the Ni-Pt-Co compound NiPt3Co4 in C222, No. 21 was studied in r²SCAN, where its mass per unit volume equals 14.34 g cm⁻³, its average nearest-neighbour interatomic distance equals 2.575 angstrom, its unit-cell edge length a equals 5.292 angstrom, its length of lattice vector b equals 7.251 angstrom, its c-axis lattice parameter equals 5.311 angstrom and its mean bond length between the Pt site and its 12 nearest neighbours equals 2.627 angstrom.
Within LDA, NaGeSb in R3m, No. 160 is found to have a bulk modulus of 33 GPa.
Zr2Cr3Ir in R-3m was studied in mBEEF, where its mean atomic volume equals 14.9 Å³/atom.
Ti3TaIn2 in P4/mmm was studied in HSE06 (remark: doubtful: it includes the strain energy of another functional's geometry), where its enthalpy of formation equals -0.17 eV/atom.
Within LAK, AuSbSe2 in R-3m, No. 166 is found to have an enthalpy of formation of 0.01 eV/atom.
the Ti-Nb-Co compound Ti4NbCo in P4/mmm, No. 123 was studied in HSE06, where its electronic density of states near the Fermi level (within about 0.2 eV) equals 0.755 states/eV per atom, its electron spin polarization in an energy window around EF equals -10.05 %, its arithmetic mean of the Voigt and Reuss shear moduli equals 57.54 GPa, its Young's modulus (Voigt–Reuss–Hill average) equals 151.2 GPa, its elastic stiffness constant C11 equals 243.0 GPa and its elastic stiffness constant C12 equals 60.17 GPa.
Within HSE06, Cd2Mg2SSe3 in P3m1, No. 156 is found to have a wavenumber of the lowest-lying optical phonon at the Brillouin zone centre (negative if imaginary) of 33.46 cm^-1.
Rb2HfCl4Br2 in I4/mmm, No. 139 was studied in HSE06, where its theoretical band gap equals 4.87 eV.
Within PBEsol, Zr3Mg2 in R-3m (on the lattice of Ti3Mg2) (remark: without LO-TO splitting) is found to have a highest phonon wavenumber at q = 0 (without LO–TO splitting) of 377 cm^-1.
Within LDA, hexagonal InFeO3 (at 12 GPa) (remark: not the ground state) is found to have an electronic density of states near the Fermi level (within about 0.2 eV) of 0.651 states/eV per atom, an electron spin polarization in an energy window around EF of -81.94 % and a largest on-site spin moment of 2.340 μB.
Within DD-r²SCANH, Cs2K2Mg4SbAs3 in I4mm, No. 107 (+0.75% biaxial strain in the (001) plane) is found to have a theoretical band gap of 2.10 eV.
Within HSE06, manganese ditelluride in P-3m1, No. 164 (on the lattice of VTe2) is found to have a theoretical band gap of 0.00 eV.
Within HSE06, Ge4S2SeTe in C2/m, No. 12 is found to have an enthalpy of formation of -0.08 eV/atom.
calcium rhodium gallium silicide (CaRh2GaSi) in I4mm, No. 107 was studied in AM05, where its electronic density of states near the Fermi level (within about 0.2 eV) equals 0.407 states/eV per atom.
Within SCAN+rVV10, lithium sulfide (LiS8) in C2, No. 5 is found to have an electronic density of states near the Fermi level (within about 0.2 eV) of 0.250 states/eV per atom.
the Gd-Mn-Co compound Gd2MnCo2 in Immm, No. 71 was studied in HISS (remark: not the ground state; doubtful: it relaxed to a cell whose proportions differ from the given one's by over 8%), where its net magnetic moment μ equals 4.67 Bohr magnetons per atom.